DFT results

Task: estimate the rev-vdW-DF2 result for the reaction AlH2(Me-amd)* → AlH(Me-amd)* + H* on Ru(0001) (Me-amd: N,N'-dimethylacetamidinate) (remark: this method puts whole depositions too far uphill).
Answer: ΔE<sub>rxn</sub> (species adsorbed separately) -0.11 eV

Q: What does RPBE//rev-vdW-DF2 give for scission of surface-bound CH<sub>3</sub>NH<sub>2</sub> into surface-bound CH<sub>3</sub> and NH<sub>2</sub> on the Hf/N termination of HfN(100) (remark: not checked against measurements; the program warned about an electronic state)?
A: The ΔE<sub>rxn</sub> (species adsorbed separately) is -1.10 eV.

Q: What does optB88-vdW//r2SCAN+rVV10 give for the reaction Ru(EtCp)2 → C14H17Ru* + H* (by C-H scission; Ru(EtCp)2 = bis(ethylcyclopentadienyl)ruthenium) at a full inhibitor layer of ethanol (bound by EtOH → C2H5O* + ½ H2; 5.9 per nm²) on bare molybdenum(110) (1.54 nm² cell) (remark: not checked against measurements)?
A: The final-state energy with products adsorbed, relative to reactants at infinite separation is -0.23 eV.

Task: estimate the rev-vdW-DF2//r2SCAN+rVV10 result for the reaction [C2H3O2]* + Ru(tmm)(CO)3 → [C2H3O2]Ru(tmm)(CO)2* + CO (Ru(tmm)(CO)3 = tricarbonyl(trimethylenemethane)ruthenium) at a full inhibitor layer of acetic acid (bound by AcOH + OH* → C2H3O2* + H2O; 3.4 per nm²) on amorphous SiO2 with 4.1 OH per nm² (1.45 nm² cell) (remark: not checked against measurements; one patch of a glass that a learned potential made; the slab has a lower form).
Answer: final-state energy with products adsorbed, relative to reactants at infinite separation 0.82 eV and overall reaction energy, separated reactants to separated products 0.96 eV

Task: estimate the optB88-vdW//rev-vdW-DF2 result for C-N bond scission in adsorbed CN to give C* + N* on Al/Rh-terminated RhAl(110) (remark: not checked against measurements).
Answer: ΔE<sub>rxn</sub> (species adsorbed separately) 1.41 eV

Task: estimate the r2SCAN on r2SCAN+rVV10 geometries result for the reaction Si-CH3 + HF → Si-F + CH4 of one molecule with one Si-CH3 bond in OSG network (SiCOH) of composition Si<sub>30</sub>C<sub>10</sub>O<sub>55</sub>H<sub>30</sub> with a third as many CH3 groups as silicon atoms (at one 1.83 Å bond picked as typical, with the attacked Si bonded to 3 O and 1 C, and the leaving C to 3 H and 1 Si at angles of 110°, 111° and 112° to the bond) (remark: the same calculation in r2SCAN+rVV10 missed its lab check on reaction energies; the glass is a bond-switching model).
Answer: energy change on reaction (starting from the free gas and the empty glass, by-product lost to the gas phase, negative if energetically favoured) -1.63 eV

Q: What does optB88-vdW//rev-vdW-DF2 give for the reaction Al(CH<sub>3</sub>)<sub>3</sub>Br* + TaBr<sub>4</sub>* → Al(CH<sub>3</sub>)<sub>2</sub>Br* + Ta(CH<sub>3</sub>)Br<sub>4</sub>* on the Al-terminated Al<sub>3</sub>Ta(110) surface (remark: this method puts whole depositions too far uphill)?
A: The ΔE<sub>rxn</sub> (species adsorbed separately) is 0.44 eV.

Q: What does optB88-vdW//rev-vdW-DF2 give for the reaction Ti(C2H5)F3* + H* → TiF3* + C2H6* on Al-terminated Al3Ti(110) (remark: this method puts whole depositions too far uphill)?
A: The ΔE<sub>rxn</sub> (species adsorbed separately) is 0.05 eV.